gas-phase insertion reaction of SiH2 with BCl3 giving BCl2SiH2Cl | ωB97M-V//ωB97X-D3(BJ) | enthalpy change of the reaction at 298 K -218.6 kJ mol⁻¹ | ΔG of reaction at 100 °C and 1 bar -166.6 kJ mol⁻¹ | ΔG of reaction at 200 °C and 1 bar -152.0 kJ mol⁻¹ | ΔG of reaction at 300 °C and 1 bar -137.5 kJ mol⁻¹ | ΔG of reaction at 400 °C and 1 bar -123.0 kJ mol⁻¹
the gas-phase reaction tmeda → CH3N(CH3)CHCH2 + HN(CH3)2, tmeda: tetramethylethylenediamine | CCSD(T)//PBE0-D3(BJ) (remark: not checked against measurements) | reaction enthalpy Δ_rH at T = 298 K 53.1 kJ mol⁻¹